DFT results

hexagonal La2O3(0001) hydroxylated to 10.0 OH groups/nm², F atom (bonded to La of the surface; accepting 2 H bonds from O) of reacted ClF3 (split into ClF2 (on La) and F (on La)), surface coverage 0.83 nm⁻² by r2SCAN+rVV10 (remark: one of several forms of this termination; the surface is metastable, as it has a lower form; other products may be lower) -> F–La bond length to the surface 2.52 Å, closest H···acceptor contact distance in hydrogen bonds received from O–H groups 1.97 Å, z − z(top heavy atom of the adsorbate-free surface) 1.0 Å